rev-vdW-DF2 predicts that the band of the twist of SiH2 bonded to Cl and Si (one mode per cell) at the reacting site after the step SiH3Cl(g) → SiH2Cl* + H* (at the two atoms of one dimer (bare Si and bare Si)) on bare silicon (001) surface with a 2×1 reconstruction (2.4 nm² cell) (remark: the product may have lower forms) has a harmonic wavenumber of 649 cm-1.
r2SCAN meta-GGA gives C on Si's site in α-quartz SiO2 (P3221) (charge 0, C2 symmetry, local vibrational mode: the 6th highest of 6, in a phonon gap) (remark: its lab check passed, but had no case like this; may lie within the host's longitudinal optical band) a harmonic wavenumber of 905 cm-1 and a harmonic wavenumber (¹³C in place of ¹²C at the defect's C) of 899 cm-1.